Task: estimate the r2SCAN+SOC result for the (100) surface of ScRhAu2 (space group I-4m2) (8.1 Å film) (remark: doubtful: it includes the strain energy of another functional's geometry).
Answer: specific surface energy 1.67 J m-2

Q: What does MACE-MPA-0 (machine-learned potential) give for the (1 0 0) facet of MgGa2SiAs4 (space group I-42m) (t_film = 5.8 Å)?
A: The specific surface energy is 0.77 J m-2.

Task: estimate the HSE06 result for the (110) surface of TiMo3 (space group Fm-3m) (6.6 Å film) (remark: doubtful: it includes the strain energy of another functional's geometry).
Answer: specific surface energy 2.96 J m-2

Q: What does PBEsol give for the (101) surface of BeCu2I4 (space group I-42m) (10.5 Å film)?
A: The specific surface energy is 0.14 J m-2.

Q: What does PBEsol give for the (110) surface of K3ReH6 (space group Fm-3m) (9.0 Å film)?
A: The specific surface energy is 0.35 J m-2.

Q: What does PET-MAD-S 1.6 (machine-learned potential) give for the (110) surface of V3Au2 (space group I4/mmm) (4.3 Å film)?
A: The specific surface energy is 1.72 J m-2.

Task: estimate the HSE06 result for the (1 0 0) facet of Ag2In2Sn (space group P4/mbm) (t_film = 4.1 Å) (remark: doubtful: it includes the strain energy of another functional's geometry).
Answer: specific surface energy 0.56 J m-2

Task: estimate the r²SCAN result for the (1 1 0) facet of Mg2YAu (space group Cmcm) (t_film = 12.1 Å).
Answer: specific surface energy 1.15 J m-2